Simulation summary

compound  system  theory  remark  result
H_i near the interfaces of HfO2 with a SiO2 interlayer on Si(110)  2.7 Å into the amorphous SiO2 from interface 4, the lower (110) face of Si against SiO2, bonded to 1 O at charge +1, bonded to 1 H at charge -1  TASK  one site in one model; a metastable level in HSE06; the defect moves or rebonds away from this site; the same calculation in HSE06 missed its lab check  defect level (0/-1) above EV of silicon 0.56 eV
interstitial H near the interface of SiO2 on Si(110)  1.5 Å into the Si from interface 1, bonded to 2 Si at charge +1, bonded to 1 Si at charge -1  HISS  one site in one model; its depth differs with its charge; the same calculation in HSE06 missed its lab check  defect level (+1/-1) above EV of silicon 1.29 eV
H interstitial close to the Si(001)/Si3N4 interface  1.0 Å into the Si from interface 1, bonded to 1 N at charge +1, bonded to 1 Si at charge -1  TASK  one site in one model; the same calculation in HSE06 missed its lab check  defect level (+1/-1) above EV of silicon 0.48 eV
O vacancy near the interface of Hf0.5Zr0.5O2/SiO2 on Si(001)  3.7 Å into the amorphous Hf0.5Zr0.5O2 from interface 3, the second interface of SiO2 with Hf0.5Zr0.5O2, at a site bonded to 2 Hf + 1 Zr  HSE06 hybrid DFT  one site in one model; a lower structure may be missing; this method missed its lab check  defect level (+2/0) above EV of silicon 0.62 eV; thermodynamic transition level (+2/0), energy below the conduction band minimum of Si 0.51 eV; E(+2/0) − EV, with EV of amorphous Hf0.5Zr0.5O2 3.85 eV; trap depth below the conduction band of amorphous Hf0.5Zr0.5O2, +2/0 transition 1.46 eV; E(+2/0) − EV, with EV of amorphous SiO2 4.48 eV; trap depth below the conduction band of amorphous SiO2, +2/0 transition 2.99 eV
an O vacancy near the interface of HfO2 on Si(001)  6.6 Å into the amorphous HfO2 from interface 2, the lower (001) face of Si against HfO2, at a site bonded to 3 Hf  HISS  one site in one model; a metastable level in HSE06; the same calculation in HSE06 missed its lab check  defect level (+1/0) above EV of silicon 1.32 eV
Si4O5N2/Si(001) interface  Si dangling bond (backed by three Si, a centre of the Pb family) with added S near the interface, 0.9 Å into the Si from interface 1  r2SCAN meta-GGA  one site in one model; a metastable level in HSE06; a lower structure may be missing; the passivant also bonds to other atoms; a nearby site is lower; a lower state of another sort isn't counted; the same calculation in HSE06 missed its lab check  defect level (0/-1) above EV of silicon 0.14 eV